DFT results

1. LuSeO3F in P21/m, (0 1 0) slab, 10.3 Å thick layer: HSE06 electron affinity 2.25 eV